First-principles data

LDA (VWN) predicts that WB4 in Immm (+1.5% biaxial strain in the (001) plane, other dimensions held) has a D(E) averaged from about 0.2 eV below to about 0.2 eV above EF of 0.086 states/eV per atom.
GGA-PBE predicts that monoclinic Sr4AlSbO8 in C2/m has an average nearest-neighbor distance at the 6-coordinate Sb site of 1.986 Å.
vdW-DF-C09 gives rhombohedral Si7C3Ge4 in R3m a volume of 16.4 Å^3/atom.
GGA-PBEsol predicts that tetragonal Sn2CGe in P-4m2 (under 4 GPa pressure) has an a of 3.846 Å, a lattice parameter c of 5.592 Å, a volumetric mass density of 6.465 g/cm³, a mean nearest-neighbour (NN) spacing of 2.314 Å, a shortest Ge–neighbor distance in the first coordination shell of 2.529 Å and a longest center-to-vertex distance in the Ge coordination polyhedron of 2.529 Å.
PBE+D4 predicts that trigonal LaIn2N3 in P-3m1 (P3m1-ordered, unlike-pair fraction 33%) has a computed Eg of 0.33 eV.
GGA-PBE gives monoclinic Sn3Si2GeO12 in P2 an effective mass of electrons of 0.43 m_0.
Experiment gives Mn2Sb (P4/nmm) a saturation moment per atom of 0.627 μB (0 K, absolute saturation). GGA-PBEsol predicts that tetragonal Mn2Sb in P4/nmm has a magnetic moment per atom of 0.00 Bohr magnetons per atom.
GGA-PBE gives tetragonal GeBiSbSe4 in I-4m2 a volume of 28.1 Å^3/atom.
PW91+U gives cubic LaHF in F-43m (under 12 GPa pressure) a D(E) averaged from about 0.2 eV below to about 0.2 eV above EF of 0.412 states/eV per atom and a Fermi-surface average of vF of 4.430 10⁵ m/s.
GGA-PBE gives KHAs2O6 in P21/c (+3.6% biaxial strain in the (100) plane) an effective mass of electrons of 0.55 m_0.
Experimentally, BeTe (F-43m) has a bulk modulus of 66.8 GPa. PET-OMAD-S (machine-learned potential) gives zincblende BeTe a compression modulus of 58 GPa.
GGA-PBEsol gives cubic PbTiS3 in Pm-3m (under 1.5 GPa pressure) a volume of 20.4 Å^3/atom.
LAK gives trigonal CdGe2HfO5 in P3m1 (constrained to the ZnGe2HfO5 lattice) a computed Eg of 0.00 eV.
rVV10 predicts that trigonal Pb2SnI6 in P-3m1 has a hole conductivity effective mass (directional harmonic mean) of 0.670 m_0, a GH of 8.02 GPa, an E_Hill of 20.86 GPa, a C11 of 30.65 GPa and a C12 of 10.83 GPa.
Experimentally, ZrSiO4 (phase not stated) has an electronic permittivity of 3.8 (from refractive index squared). Experimentally, ZrSiO4 (zircon, I41/amd) has a refractive index of 1.96 (at 589 nm, average over directions) and a size of the birefringence of 0.059 (at 589 nm, high type). GGA-PBEsol gives cubic ZrSiO4 in F-43m a wavenumber of the lowest-lying optical phonon at the Brillouin zone centre (negative if imaginary) of 48.98 1/cm, an average ε∞ of 2.317, a long-wavelength index of refraction (isotropic average) of 1.522 and a ne − no of 0.000.
LDA predicts that trigonal InAl5N3As3 in P3m1 (under 8 GPa pressure) has a D(E) averaged from about 0.4 eV below to about 0.4 eV above EF of 0.258 states/eV per atom.